Task: estimate the SevenNet-l3i5 (machine-learned potential) result for LiRh [P-6m2, #187] (-2% biaxial strain in the (0001) plane).
Answer: ΔE vs. the undeformed cell 14.23 meV per atom and avg. in-plane stress (+ = tension) -9.005 GPa

Task: estimate the DFT (PBEsol) result for ZrCoBi [F-43m, #216] (+1.5% uniaxial strain along [110], other dimensions held).
Answer: ΔE vs. the undeformed cell 2.822 meV per atom and uniaxial stress (tension positive) 3.168 GPa

Q: What does SevenNet-l3i5 (machine-learned potential) give for Cd4ZnSeS4 [Cm] (+1.2% uniaxial strain along [010])?
A: The ΔE vs. the undeformed cell is 0.522 meV per atom and the uniaxial stress (tension positive) is 0.547 GPa.

Q: What does r²SCAN+D3(BJ) give for ordered Hf0.5Zr0.25Ti0.25Se2 [P-3m1, #164] (-1.2% biaxial strain in the (0001) plane)?
A: The ΔE vs. the undeformed cell is 3.489 meV per atom and the avg. in-plane stress (+ = tension) is -1.818 GPa.

Task: estimate the DFT (PBE) result for Au2AlPbO4 [P-6m2, #187] (+3% biaxial strain in the (0001) plane, other dimensions held) (remark: doubtful).
Answer: ΔE vs. the undeformed cell 13.73 meV per atom

Task: estimate the DFT (PBEsol) result for a sheet of Sn2BiNbO6 (+3.2% biaxial strain in its plane).
Answer: ΔE vs. the undeformed cell 19.25 meV per atom and mean normal membrane stress (tension positive) 3.552 N/m

Q: What does PET-OMat-S (machine-learned potential) give for Ga2NP [Cm] (-1% uniaxial strain along [100])?
A: The ΔE vs. the undeformed cell is 0.851 meV per atom and the uniaxial stress (tension positive) is -1.710 GPa.

Q: What does MACE-MPA-0 (machine-learned potential) give for ScIn2GaO6 [R3] (+3% biaxial strain in the (0001) plane)?
A: The ΔE vs. the undeformed cell is 21.37 meV per atom and the avg. in-plane stress (+ = tension) is 9.296 GPa.